1. tetragonal TaNiIr₂ (P4/mmm, No. 123), 193Ir nuclear gamma resonance (NGR) spectrum: r2SCAN meta-GGA chemical isomer shift of Ir relative to iridium metal 0.71 mm/s
2. orthorhombic Zr₅C₄N (Immm, No. 71): r2SCAN meta-GGA ratio of absorption cross-section to particle volume for a small sphere suspended in water at wavelengths of 400 to 700 nm 13 μm²/μm³, ratio of absorption cross-section to particle volume for a small sphere suspended in water at wavelengths of 700 to 1350 nm 9.0 μm²/μm³
3. monoclinic Y₂RhSn (P2₁/m, No. 11): r2SCAN meta-GGA free-carrier plasma frequency 2.59 eV, rms Fermi velocity ⟨v_F²⟩^(1/2) 3.88 ×10⁵ m/s, ρλ 30.0 ×10⁻¹⁶ Ω m², minimum plasma energy ħω_p 1.77 eV, ωp,max 3.53 eV, resistivity × MFP along the best axis 17.0 ×10⁻¹⁶ Ω m²
4. tetragonal Ti₄NbFe₅ (P4/mmm, No. 123): r2SCAN meta-GGA g(EF) 0.40 per eV per atom